Within r²SCAN+rVV10, aluminum thiophosphate (AlPS₄) [P2₁/c, monoclinic] is found to have an energy above the convex hull of 0.0 meV atom⁻¹, a crystal binding energy relative to isolated atoms of 3.95 eV/atom and a ρ of 2.23 g/cm³.

Ga₂Nb₂Zr [P4/mbm, tetragonal] was studied in r²SCAN, where its real dielectric function ε_1(633 nm) equals 4.3 and its optical dielectric constant (imaginary part, 633 nm) equals 18.

Within r²SCAN, CoGa₂In [Cmcm, orthorhombic] (remark: metallic, and in good metals electrons carry most of the heat) is found to have a ratio of bulk to shear moduli (K/G) of 2.23, a longitudinal elastic wave velocity (v_l) of 4.47 km/s, a shear wave velocity of 2.37 km/s, a v_m of 2.65 km/s, a Debye characteristic temperature of 313 K and a glass limit of κ_lat of 0.81 W/mK.

Within r²SCAN, TcZr₂ [Cmcm, orthorhombic] is found to have a bare Drude plasma energy of 4.72 eV, a lowest bare plasma energy over all polarisations of 3.72 eV, a lowest plasmon energy of 10.94 eV, a percentage of solar radiation absorbed by an opaque slab of 42 %, a visible light transmittance of a 10 nm film of 18 % and a hyperbolic spectral bandwidth Δ(ħω) of 0.00 eV.

Within HSE, ZrTi4Se8 [R-3m] is found to have a calculated VBM–CBM gap of 0.0 eV.

Within r²SCAN, ScYZn₂ [Fm3̄m, cubic] is found to have a wavelength of the reflectance dip of 480 nm and a R_min at the reflectivity dip of 39 %.

Within r²SCAN, HfNb8B12 [Immm] is found to have a mean atomic volume of 11 Å3/atom.

Within r²SCAN, Al₃Ta₂Zn [P6₃/mmc, hexagonal] is found to have a ⟨ε_2^inter⟩ (800–2500 nm) of 32.